First-principles data

compound, case, method, remark, result
"SiO2(101) (α-cristobalite, single SiOH: 4.9 nm⁻²)", "O atom (in a molecule with no bond to the surface; bonded to C; accepting 2 H bonds from O) of intact adsorbed hexafluoroacetylacetone (enol), surface concentration Γ = 0.61 nm⁻²", r2SCAN ΔSCF on r2SCAN+rVV10 geometries, not checked against measurements, core-level O 1s binding-energy shift (relative to O bonded to C in gaseous Hhfac) 0.01 eV; initial-state part of the O 1s shift (relative to O bonded to C in gaseous Hhfac) 0.75 eV; final-state (screening) part of the O 1s shift (relative to O bonded to C in gaseous Hhfac) -0.74 eV
a-Al2O3/(-201) β-Ga2O3 heterostructure, O atom (bonded to 3 Al at 1.78 to 1.84 Å; 4.6 Å from the defect's centre; 3.6 Å into the amorphous Al2O3 from the interface) at an O vacancy (charge +2; 5.4 Å into the amorphous Al2O3 from the interface) in a stack, HSE06 ΔSCF, atoms' shifts narrowly missed their lab check; one small model of the interface; the glass has partly ordered; includes a wider rearrangement of the stack; atoms move off their sites; includes this model's interface dipole, core-level O 1s binding-energy shift (relative to the mean line inside the β-Ga2O3 without the defect) 1.28 eV
amorphous In-Ga-Zn oxide (In:Ga:Zn = 10:1:1), "O atom (neighbours In at 2.19 Å (which has 6 O), In at 2.20 Å (5 O), In at 2.25 Å (6 O)), defect-free, quenched sample 4", r2SCAN ΔSCF, not checked against measurements; a learned potential made the glass, oxygen 1s core-level binding energy minus its mean value in the film without defects -0.22 eV
non-crystalline In–Ga–Zn oxide with [In]:[Ga]:[Zn] = 2:1:2, "O atom (neighbours Zn at 2.02 Å (which has 3 O), In at 2.19 Å (6 O), In at 2.22 Å (5 O), In at 2.24 Å (6 O); 3.19 Å from the defect) at interstitial H (charge -1; as H on metal; nearest metals Zn at 1.6 Å, Ga at 1.8 Å, In at 3.0 Å, Zn at 3.5 Å and In at 3.5 Å)", r2SCAN ΔSCF, "not checked against measurements; a learned potential made the glass; usually not the lowest form at this charge; includes a lasting rearrangement of the glass; without the cell's charged background, about 0.2 eV higher per unit of positive charge", oxygen 1s core-level binding energy minus its mean value in the film without defects 0.09 eV
non-crystalline In–Ga–Zn oxide with [In]:[Ga]:[Zn] = 1:1:2, "O atom (neighbours Ga at 1.81 Å (which has 4 O), Zn at 2.04 Å (4 O), In at 2.13 Å (5 O)), quenched sample no. 2, free of defects", LAK ΔSCF on r2SCAN geometries, not checked against measurements; a learned potential made the glass, oxygen 1s core-level binding energy minus its mean value in the film without defects -0.42 eV
α-aluminum oxide, "Sb at the Al position, charge -2, atom: O with 3 Al at 1.81 to 1.91 Å, 1 Sb at 2.10 Å and 1 O at 2.30 Å, 2.1 Å from the defect", r2SCAN ΔSCF, such values missed their lab check, "O 1s binding energy shift with respect to the pristine bulk -1.45 eV; initial-state component of the oxygen 1s XPS chemical shift, referenced to the defect-free host -0.96 eV; screening contribution to the O 1s binding-energy shift with respect to the pristine crystal -0.49 eV"
La2O3 on SiO2 (both amorphous), O atom (bonded to 4 La at 2.31 to 2.96 Å; 5.3 Å into the amorphous La2O3 from the interface) in a stack, PBEsol ΔSCF on HSE06 geometries, atoms' shifts narrowly missed their lab check; one small model of the interface, O 1s XPS peak shift towards higher binding energy from the average position inside the amorphous La2O3 -0.16 eV; initial-state component of the oxygen 1s chemical shift from the mean peak position inside the amorphous La2O3 -0.09 eV; electronic relaxation contribution to the O 1s BE shift from the average over interior oxygen atoms of the amorphous La2O3 -0.07 eV
non-crystalline In–Ga–Zn oxide with [In]:[Ga]:[Zn] = 5:1:6, "O atom (neighbours Zn at 1.96 Å (which has 3 O), Zn at 1.97 Å (4 O), In at 2.11 Å (5 O), In at 2.16 Å (5 O); 2.71 Å from the defect) at an O vacancy (charge 0; the missing O was bonded to 2 In and 2 Zn; nearest metals Zn at 1.7 Å, In at 1.8 Å, In at 2.0 Å, Zn at 2.4 Å and Zn at 3.1 Å)", LAK ΔSCF on r2SCAN geometries, not checked against measurements; a learned potential made the glass, oxygen 1s core-level binding energy minus its mean value in the film without defects 0.85 eV
amorphous In-Ga oxide (In:Ga = 1:1), hydroxyl's O at an O vacancy holding two H (charge +2), HSE06 ΔSCF on r2SCAN geometries, "a learned potential made the glass; without the cell's charged background, about 0.2 eV higher per unit of positive charge; some sites aren't minima in HSE06", "mean O 1s core-level binding-energy shift over 4 sites (relative to the O mean in the defect-free film) 1.54 eV; lowest of 4 site-resolved oxygen 1s binding-energy shifts, with the oxygen mean in the defect-free film taken as zero 1.39 eV; ΔBE(O 1s) relative to the O mean in the defect-free film (max of 4 sites) 1.67 eV"
HfO2/SiO2 on Si(001), O atom (bonded to 1 Si at 1.66 Å and 1 Hf at 1.99 Å with an angle of 130°; 2.7 Å from the defect's centre; 2.6 Å into the amorphous SiO2 from the SiO2/HfO2 interface nearest the channel's lower face) at an O vacancy (charge 0; 2.2 Å into the amorphous SiO2 from the Si/SiO2 interface at the channel's lower face) in a stack, r2SCAN ΔSCF on HSE06 geometries, atoms' shifts narrowly missed their lab check; one small model of the interface, O 1s binding energy shift with respect to the same atom without the defect -0.25 eV
non-crystalline In–Ga–Zn oxide with [In]:[Ga]:[Zn] = 1:2:1, "O atom (neighbours Ga at 1.85 Å (which has 4 O), Ga at 1.87 Å (4 O), Zn at 1.99 Å (3 O); 2.55 Å from the defect) at an O vacancy (charge 0; the missing O was bonded to 1 In, 2 Ga and 1 Zn; nearest metals In at 1.4 Å, Ga at 1.8 Å, Zn at 2.5 Å, Ga at 2.5 Å and Ga at 3.5 Å)", HSE06 ΔSCF on r2SCAN geometries, not checked against measurements; a learned potential made the glass, oxygen 1s core-level binding energy minus its mean value in the film without defects 0.39 eV
non-crystalline In–Ga–Zn oxide with [In]:[Ga]:[Zn] = 2:2:1, "O atom (neighbours In at 2.08 Å (which has 6 O), In at 2.13 Å (5 O), In at 2.14 Å (6 O), In at 2.55 Å (6 O); 2.46 Å from the defect) at interstitial H (charge -1; as H on metal; nearest metals In at 1.9 Å, In at 2.0 Å, Ga at 2.8 Å, Ga at 3.0 Å and In at 3.3 Å)", HSE06 ΔSCF on r2SCAN geometries, "not checked against measurements; a learned potential made the glass; usually not the lowest form at this charge; without the cell's charged background, about 0.2 eV higher per unit of positive charge", oxygen 1s core-level binding energy minus its mean value in the film without defects -0.80 eV
non-crystalline In–Ga–Zn oxide with [In]:[Ga]:[Zn] = 3:1:2, "O atom (neighbours In at 2.08 Å (which has 5 O), In at 2.10 Å (5 O), In at 2.16 Å (5 O)), quenched sample no. 1, free of defects", r2SCAN ΔSCF, not checked against measurements; a learned potential made the glass, oxygen 1s core-level binding energy minus its mean value in the film without defects -0.25 eV
low-density a-InGaZnO4 (ρ = 4.75 g/cm³), "O atom (of a hydroxyl; neighbours Ga at 1.85 Å (which has 4 O), In at 2.40 Å (5 O), In at 2.46 Å (5 O); H at 1.009 Å; 1.01 Å from the defect) at interstitial H (charge -1; as a hydroxyl; nearest metals Ga at 2.4 Å, Zn at 2.5 Å, In at 2.5 Å, Zn at 3.0 Å and In at 3.0 Å)", HSE06 ΔSCF on r2SCAN geometries, "a learned potential made the glass; it may ionize in a larger cell; metals trap two of the electrons, and in HSE06 such forms are almost never as stable as charge +1; without the cell's charged background, about 0.2 eV higher per unit of positive charge", oxygen 1s core-level binding energy minus its mean value in the film without defects 1.16 eV
"p(2×1)-O/Mo(110) (0.5 ML, threefold hollow)", "O atom (bonded to C, and to 2 Mo of the surface) of intact adsorbed acetic acid, surface concentration Γ = 0.89 nm⁻²", RPBE ΔSCF on r2SCAN+rVV10 geometries, not checked against measurements, O 1s XPS chemical shift referenced to O bonded to C in the free AcOH molecule after addition of the adsorbate-free surface's work function -0.38 eV
non-crystalline In–Ga–Zn oxide with [In]:[Ga]:[Zn] = 3:2:1, "O atom (of a hydroxyl; neighbours Ga at 1.90 Å (which has 4 O), In at 2.21 Å (6 O); H at 0.976 Å; 0.98 Å from the defect) at interstitial H (charge +1; as a hydroxyl; nearest metals Ga at 2.4 Å, Ga at 2.7 Å, In at 2.8 Å, Ga at 3.1 Å and Ga at 3.4 Å)", r2SCAN ΔSCF, "a learned potential made the glass; without the cell's charged background, about 0.2 eV higher per unit of positive charge", oxygen 1s core-level binding energy minus its mean value in the film without defects 1.68 eV
silicon (100) surface in the 2×1 reconstruction with one chlorine atom bonded to each dimer atom, "O atom (in O2S; bonded to S, and to Si of the surface) of reacted SO2 (inserted into a surface Si-Si bond), surface concentration Γ = 0.85 nm⁻²", HSE06 ΔSCF on r2SCAN+rVV10 geometries, not checked against measurements; other products may be lower, O 1s CLS vs. S-bonded O in gas-phase SO2 -2.39 eV
amorphous In-Zn oxide (In:Zn = 1:2), "O atom (neighbours Zn at 1.92 Å (which has 4 O), In at 2.02 Å (4 O), In at 2.05 Å (5 O); 2.64 Å from the defect) at an O vacancy holding one H (charge +1; as H on metal; the missing O was bonded to 3 In and 1 Zn; nearest metals Zn at 2.1 Å, In at 2.1 Å, In at 2.6 Å, In at 3.1 Å and In at 3.2 Å)", r2SCAN ΔSCF, "not checked against measurements; a learned potential made the glass; without the cell's charged background, about 0.2 eV higher per unit of positive charge", oxygen 1s core-level binding energy minus its mean value in the film without defects -0.09 eV
ZrO2/SiO2 gate stack on Si(001), mean line of the regular O atoms inside the amorphous SiO2 on the channel's lower face in a stack, PBEsol ΔSCF on HSE06 geometries, one small model of the interface; includes this model's interface dipole, O 1s core-level shift (CLS) from the average BE inside the amorphous SiO2 covering the channel's upper face 0.01 eV
Al2O3 on InGaZnO4 (both amorphous), O atom (bonded to 3 Al at 1.74 to 1.90 Å; 2.5 Å from the defect's centre; 5.1 Å into the amorphous Al2O3 from the interface) at an O vacancy (charge 0; 5.1 Å into the amorphous Al2O3 from the interface) in a stack, HSE06 ΔSCF, atoms' shifts narrowly missed their lab check; one small model of the interface, O 1s binding energy shift with respect to the same atom without the defect 0.07 eV
bare NiAl (110) substrate, "O atom (in CO; bonded to C) of reacted Mo(CO)6 (split into C5MoO5 (on Al and Ni) and CO (on Ni)), surface concentration Γ = 1.08 nm⁻²", RPBE ΔSCF on r2SCAN+rVV10 geometries, not checked against measurements; other products may be lower, "shift in oxygen 1s binding energy, referred to the vacuum level by adding the adsorbate-free surface's work function, from that of oxygen bonded to carbon in molybdenum hexacarbonyl vapor -2.66 eV"
amorphous InGaO_x (In/Ga = 3/1), "O atom (neighbours In at 2.07 Å (which has 6 O), In at 2.15 Å (6 O), In at 2.26 Å (6 O)), quenched sample no. 2, free of defects", LAK ΔSCF on r2SCAN geometries, not checked against measurements; a learned potential made the glass, oxygen 1s core-level binding energy minus its mean value in the film without defects -0.74 eV
non-crystalline In–Ga–Zn oxide with [In]:[Ga]:[Zn] = 1:4:1, "O atom (neighbours Ga at 1.83 Å (which has 4 O), Ga at 1.83 Å (4 O), Zn at 1.90 Å (4 O)), quenched sample no. 1, free of defects", HSE06 ΔSCF on r2SCAN geometries, not checked against measurements; a learned potential made the glass, oxygen 1s core-level binding energy minus its mean value in the film without defects 0.40 eV
Si4O5N2/Si(001) stack, "added O atom (bonded to 1 H at 0.97 Å and 1 Si at 1.63 Å with an angle of 120°; 0.3 Å into the amorphous Si4O5N2 from the interface) at a Si dangling bond (backed by three Si, a model of the Pb1 centre) with added OH (charge 0; 0.1 Å into the amorphous Si4O5N2 from the interface) in a stack", HSE06 ΔSCF, atoms' shifts narrowly missed their lab check; one small model of the interface, "O 1s core-electron binding energy shift (ΔCEBE), zeroed at the interior average of the amorphous Si4O5N2 film without the defect -1.36 eV"